Computed values

- C solutes at the asymmetric Σ75 52.2° (3 -4 0)/(2 -11 10) interface in fcc Rh, lowest-energy configuration found, 5.54 solute atoms/nm²: RPBE (remark: not checked against measurements; the solute changed the boundary's structure; a lower structure may exist) E_seg relative to the most stable site in bulk Rh, averaged per solute atom (negative if bound) -0.56 eV